Calculated properties

We ran DFT-r2SCAN on the Cu3Au-type HfIr3(111) surface (d_slab = 6.8 Å) (remark: doubtful: it includes the strain energy of another functional's geometry) and found that its surface energy γ is 2.69 J/m2.
When the CrPtTe4(10-10) surface [No. 164] (d_slab = 6.9 Å) is calculated with PET-OMat-S (machine-learned potential), the surface energy γ is 0.46 J/m2.
We ran DFT-PBEsol on the (11-20) surface of AuCuSn2 [P-3m1] (6.5 Å film) (remark: doubtful: it includes the strain energy of another functional's geometry) and found that its surface energy γ is 0.90 J/m2.
When the GeSiTa(0001) surface [No. 153] (d_slab = 4.4 Å) is calculated with DFT-PBE, the surface energy γ is 1.81 J/m2.
When the (100) surface plane of GaSb (gallium(III) antimonide) [No. 119] (d_slab = 21.8 Å) is calculated with DFT (LDA) (remark: doubtful: it includes the strain energy of another functional's geometry), the surface energy γ is 0.54 J/m2.
When the (10-10) surface of RbZnBr3 [P63/mmc] (12.7 Å film) is calculated with PET-MAD-S 1.6 (machine-learned potential), the surface energy γ is 0.12 J/m2.
We ran DFT (LDA) on the (110) surface plane of coloradoite (mercury(II) telluride) (d_slab = 6.9 Å) (remark: doubtful: it includes the strain energy of another functional's geometry) and found that its surface energy γ is 0.28 J/m2.
We ran DFT-r2SCAN on the zincblende aluminium nitride(110) surface (d_slab = 9.3 Å) (remark: doubtful: it includes the strain energy of another functional's geometry) and found that its surface energy γ is 2.53 J/m2.
When the AlSc2Zn(110) surface [No. 225] (d_slab = 4.7 Å) is calculated with DFT-PBEsol, the surface energy γ is 1.50 J/m2.
We ran DFT-PBE on the (010) surface of Sc3InN4 [C2/m] (4.9 Å film) and found that its surface energy γ is 2.53 J/m2.
When the (11-20) surface of NbVCO [R3m] (4.6 Å film) is calculated with MACE-MPA-0 (machine-learned potential), the surface energy γ is 1.84 J/m2.
When the ordered Rb0.5Li0.5F(001) surface [No. 15] (d_slab = 3.9 Å) is calculated with DFT-PBE (remark: doubtful: it includes the strain energy of another functional's geometry), the surface energy γ is 0.35 J/m2.
We ran DFT-PBEsol on the AlB2P3(11-20) surface [No. 156] (d_slab = 3.4 Å) (remark: doubtful: it includes the strain energy of another functional's geometry) and found that its surface energy γ is 0.79 J/m2.
When the orthorhombic zinc monoarsenide(010) surface (d_slab = 11.0 Å) is calculated with SCAN (remark: doubtful: it includes the strain energy of another functional's geometry), the surface energy γ is 0.57 J/m2.
When the ordered In0.5Ga0.5Sb(010) surface [No. 8] (d_slab = 8.6 Å) is calculated with PBE+D4 (remark: doubtful: it includes the strain energy of another functional's geometry), the surface energy γ is 0.65 J/m2.
When the ordered Cd0.8Hg0.2Te(11-20) surface [No. 160] (d_slab = 9.2 Å) is calculated with PW91 (remark: doubtful: it includes the strain energy of another functional's geometry), the surface energy γ is 0.23 J/m2.
When the IrPd(11-20) surface [No. 166] (d_slab = 5.4 Å) is calculated with PET-OMat-S (machine-learned potential), the surface energy γ is 2.04 J/m2.
We ran DFT (LDA) on the body-centered tetragonal indium metal(100) surface (d_slab = 10.1 Å) (remark: doubtful: it includes the strain energy of another functional's geometry) and found that its surface energy γ is 0.51 J/m2. Experimentally, In (I4/mmm) has a mean surface energy of 0.674 J/m² (high temperature, near melting point).
We ran DFT (LDA) on the t-zirconium(IV) oxide(100) surface (d_slab = 3.6 Å) (remark: doubtful: it includes the strain energy of another functional's geometry) and found that its surface energy γ is 1.15 J/m2. Measurements on ZrO2 (tetragonal, P42/nmc) find a mean surface energy of 0.9 J/m² (nanostructure, surface enthalpy, nanocrystalline samples, area from XRD crystallite size, oxide melt solution calorimetry).
When the (001) surface of β-PtI2 [P21/c] (10.0 Å film) is calculated with DFT (LDA) (remark: doubtful: it includes the strain energy of another functional's geometry), the surface energy γ is 0.62 J/m2.
We ran PET-OMat-S (machine-learned potential) on the (010) surface of Mg3ZnO4 [C2/m] (4.5 Å film) and found that its surface energy γ is 2.01 J/m2.
We ran DFT-PBE on the (11-20) surface plane of LiZnSb (lithium zinc antimonide) [No. 186] (d_slab = 6.5 Å) (remark: doubtful: it includes the strain energy of another functional's geometry) and found that its surface energy γ is 0.47 J/m2.
We ran optB86b-vdW on the Ge2NiPt(100) surface [No. 31] (d_slab = 7.2 Å) (remark: doubtful: it includes the strain energy of another functional's geometry) and found that its surface energy γ is 1.53 J/m2.
When the ordered SrHf0.5Ti0.5O3(100) surface [No. 87] (d_slab = 8.4 Å) is calculated with DFT-PBE (remark: doubtful: it includes the strain energy of another functional's geometry), the surface energy γ is 1.15 J/m2.